First-principles data

MS-PBEl gives carbon diselenide in Pa3̄ (under 0.5 GPa) a hole effective mass (harmonic mean over directions) of 1.095 m_0.

r2SCAN-L gives AgCrTeF2 in P4/mmm (spins parallel) an electronic DOS in a window of about ±0.4 eV centered on the Fermi energy of 0.231 states/eV per atom, a spin polarization near the Fermi level of 59.14 % and a largest atomic spin magnetic moment of 3.240 μ_B.

HSE06 hybrid DFT predicts that Bi₈O₈STe₃ in P4/mmm (strained +3% in shear between [110] and [001]) has a calculated E_gap of 0.28 eV.

DFT-LDA predicts that ordered GaTe₀.₅S₀.₅ in P3m1 (ordering with P3m1 symmetry, 33% of pairs unlike) (remark: doubtful: it includes the strain energy of another functional's geometry) has a formation energy from the elements of -0.44 eV/atom.

When unstrained K0.6Li0.4NbO3 (P4bm) is measured, the band gap is 3.2 eV (298 K). r2SCAN+rVV10 predicts that tetragonal tungsten bronze K₀.₆Li₀.₄NbO₃ in P4/mbm (ε_biax = +1.5% in the (110) plane) has a calculated lowest direct band-gap energy E_dir of 2.582 eV.

PET-OMAD-S (machine-learned potential) gives ordered Cd₀.₅Zn₀.₅S₀.₂₅Se₀.₇₅ in R3m an elastic stiffness coefficient c44 of 17.65 GPa, a Poisson's ratio (Hill) of 0.341, a longitudinal sound speed in the polycrystalline material of 3.975 km s⁻¹, a polycrystalline transverse sound velocity of 1.955 km s⁻¹ and a Debye characteristic temperature from elastic data of 225.6 K.

DFT-LDA gives Hf₂Se₆Ta in R3̄ (ε_biax = +1.6% in the (0001) plane) a calculated E_gap of 0.00 eV.

PET-OMat-S (machine-learned potential) gives ordered In₀.₆Ga₀.₄P₀.₄Sb₀.₆ in R3m a polycrystalline shear modulus in the Voigt-Reuss-Hill approximation of 22.56 GPa, an E_VRH of 57.78 GPa, an elastic stiffness coefficient c11 of 72.89 GPa, an elastic stiffness coefficient c12 of 28.65 GPa, an elastic stiffness coefficient c13 of 25.35 GPa and an elastic stiffness coefficient c33 of 91.82 GPa.